Computed values

PET-MAD-S 1.6 (machine-learned potential) predicts that Si2Sn [I-4m2, No. 119] ((110) in-plane biaxial strain of -1.6%) has an atomic volume of 24.3 A^3/atom.
PBE+D3(BJ) predicts that AlAsB3N3 [P3m1, No. 156] has an E_f of -0.76 eV per atom.
HSE06@PBE gives a two-dimensional structure of PtS2Se4Sn2 (isotropic in-plane strain of +1.6%) a theoretical band gap Eg of 1.82 eV.
PBEsol gives BaHf2O6Sn [P4/mmm, No. 123] (remark: doubtful) a hole eff. mass (directional harmonic avg.) of 0.838 m_e.
LDA gives C14 Mn2Zr (ferromagnetic order) an electronic density of states near the Fermi level (within about 0.4 eV) of 1.388 states/eV per atom and a maximum spin magnetic moment on a single atom of 0.000 μ_B.
LDA predicts that Ba2N2Zn [I4/mmm, No. 139] (remark: doubtful) has a hole eff. mass (directional harmonic avg.) of 0.603 m_e.
PBE+U gives Al2Ba2FeO6 [C2/m, No. 12] a unit-cell parameter a of 10.03 angstrom, a b lattice parameter of 5.882 angstrom, a c of 6.177 angstrom and a cell angle beta (conventional cell) of 114.1 degrees.
GFN1-xTB (tight binding) gives a two-dimensional structure of PtS2 (isotropic in-plane strain of +4.8%) a theoretical smallest direct gap of 1.153 eV.
LDA predicts that Cl8CuSbSn2 [P4mm, No. 99] has an electron band mass of 1.82 m_e.
rVV10+U predicts that Hf3SnO8 [I-42m] has an electron band mass of 0.62 m_e.
r²SCAN gives S8TaW3 [Pmm2, No. 25] ((010) in-plane biaxial strain of -2%) an electronic density of states near the Fermi level (within about 0.4 eV) of 0.247 states/eV per atom.
r²SCAN predicts that Ge4PbSi2Sn [Pm, No. 6] has an electronic density of states near the Fermi level (within about 0.4 eV) of 0.065 states/eV per atom.
GW (G₀W₀@PBE) predicts that wurtzite GaN [P63mc, No. 186] ((11-20) in-plane biaxial strain of -1.5%) has a theoretical smallest direct gap of 2.821 eV. Experiment gives unstrained GaN (hexagonal, P63mc) a band gap of 3.4 eV.
PBE gives a two-dimensional structure of BiInSeTe2 a mean distance to the closest neighbouring atom of 2.920 angstrom, a vertical distance between the top and bottom atoms of 6.962 angstrom, a unit-cell parameter a of 4.267 angstrom, a b lattice parameter of 7.442 angstrom and an average nearest-neighbor distance at the 6-coordinate In site of 2.939 angstrom.
PBE gives GaIn2O6Sc [R3, No. 146] an E_f of -2.06 eV per atom.
WC predicts that PbSi7 [Amm2] has a theoretical band gap Eg of 0.00 eV.
PBEsol predicts that thiospinel CoNi2S4 ((001) in-plane biaxial strain of -2.4%) has a crystallographic density Dx of 5.282 g/cc, a mean distance to the closest neighbouring atom of 2.120 angstrom, a shortest bond length from Co to its first coordination sphere of 2.080 angstrom, a distance from Co to its farthest first-shell neighbor of 2.080 angstrom and an εzz (z normal to the (001) plane) of 1.924 %.
PBEsol gives LaO4RbTi [I4mm, No. 107] a crystallographic density Dx of 4.920 g/cc, a mean distance to the closest neighbouring atom of 2.175 angstrom, a unit-cell parameter a of 3.680 angstrom, a c of 16.76 angstrom and an average nearest-neighbor distance at the 9-coordinate Rb site of 3.183 angstrom.
PBE predicts that La4FeSb9 [C2/m] has a maximum spin magnetic moment on a single atom of 2.610 μ_B.
PBEsol gives CN2Ti3 [C2/m, No. 12] an electronic density of states near the Fermi level (within about 0.4 eV) of 0.347 states/eV per atom.
PBEsol predicts that Ca2Ge [Pnma, No. 62] ((001) in-plane biaxial strain of -1%) has a theoretical smallest direct gap of 0.191 eV.
PBEsol gives a two-dimensional structure of FeSe (remark: doubtful) an electronic density of states near the Fermi level (within about 0.2 eV) of 0.690 states/eV per atom.
SCAN predicts that rock-salt AsIn [Fm-3m, No. 225] has a theoretical band gap Eg of 0.00 eV. Experiment gives AsIn (phase not stated) a band gap of 0.36 eV (typical value).
PBE+U predicts that Cr6K2O13 [C2/m, No. 12] has a unit-cell parameter a of 15.34 angstrom, a b lattice parameter of 3.896 angstrom, a c of 8.949 angstrom and a cell angle beta (conventional cell) of 99.70 degrees.